Bi on the Sc site in hexagonal Sc2AsSe (P6_3/mmc) (dopant: Bi, 25%) was studied in r²SCAN, where its DOS within ~0.4 eV of E_F equals 0.439 states/eV per atom. A (010) slab of orthorhombic Cu2O3 (dicopper trioxide) (Fdd2) (11.9 Å thick layer) was studied in HLE16, where its ionization energy equals 8.6 eV. Within r2SCAN+SOC, Cl on the S site in rhombohedral Ti2S3 (titanium sesquisulfide) (R-3) (1/18 substitution) is found to have a DOS within ~0.4 eV of E_F of 0.615 states/eV per atom. rhombohedral Mg4RhAu2Ag (R-3m) was studied in TPSS, where its DOS within ~0.4 eV of E_F equals 0.328 states/eV per atom.